Within an optimally tuned hybrid (PBE-based), CaF₂ (calcium fluoride) in P4/nmm is found to have an offset of the lowest direct gap above the band gap, calculated with the optimally tuned hybrid of 0.08 eV, a tuned short-range Fock exchange fraction α of 44.3 % and a spread of the Wannier function used for tuning of 0.65 Å².